Q: What does r²SCAN give for Zr$_3$PO in #161 (ordered, space group R3, 100% unlike pairs)?
A: The density of states within about 0.4 eV of the Fermi energy is 0.493 states/eV per atom and the E − E(R-3 order, 25% unlike pairs) is 36.54 meV per atom.

Q: What does PBEsol give for RuIrNi4Al2C in P4/mmm?
A: The density of states within about 0.4 eV of the Fermi energy is 0.640 states/eV per atom.

Q: What does r2SCAN-L give for Nb$_3$MoCu$_2$Al$_6$ in #156 (shear strain of +3% between the [11-20] and [0001] directions)?
A: The density of states within about 0.4 eV of the Fermi energy is 0.338 states/eV per atom.

Q: What does PBEsol give for MnFe$_4$Co$_{15}$ in #123?
A: The density of states within about 0.4 eV of the Fermi energy is 1.412 states/eV per atom, the DOS spin polarization near E$_F$ is -7.90 % and the maximum atom-resolved spin moment is 2.475 μB.